{"formula": "substitutional Bi on the Ta site in amorphous TaC", "case": "arithmetic mean over sites", "xc": "RPBE on r²SCAN geometries", "remark": "not checked against measurements; a learned potential made the glass; some hops don't start from their lowest state; some hops differ from the host atom's; only 1 site gave a value; sites were chosen for an easy hop of the host's atom", "vacancy-hop activation energy relative to Ta self-diffusion (migration barrier difference minus binding energy) [eV]": -1.73}
{"formula": "substitutional Ga on the Ta site in amorphous TaB2", "case": "arithmetic mean over sites", "xc": "PBEsol on r²SCAN geometries", "remark": "not checked against measurements; a learned potential made the glass; only 1 site gave a value; sites were chosen for an easy hop of the host's atom", "vacancy-hop activation energy relative to Ta self-diffusion (migration barrier difference minus binding energy) [eV]": -2.19}